Simulation summary

ScOsSi (space group P4/nmm)
functional: r²SCAN
formation energy: -0.71 eV/atom

AlB4Er (space group Cmmm)
functional: r²SCAN
remark: 4f levels left out
calculated band gap: 0.00 eV

(1 0 0) CuGaPt2 surface (space group P4/mmm)
functional: r²SCAN
work function: 4.70 eV

As2BaIn2 (space group P63/mmc)
functional: r2SCAN+rVV10
net magnetic moment: 0.00 μB/atom

Ba2MgMoO6 (space group Fm-3m)
functional: r2SCAN+rVV10
density: 6.21 g/cm³
energy above competing phases: -49 meV/atom
cohesive energy: 5.90 eV/atom

ErOS2Sc (space group P4/nmm)
functional: r²SCAN
density: 5.28 g/cm³

threefold F beside Al in polar HfO2 at Δμ(O) = −2.8 eV
functional: VASP (PBEsol, Makov-Payne)
remark: Fermi level 2 eV below the conduction edge
formation energy: 0.438 eV

lead in silver at +0.6 GPa and 360 °C
functional: PBEsol
remark: positive pressure is hydrostatic tension
solute-vacancy binding energy: 0.253 eV
attempt frequency: 1.63 THz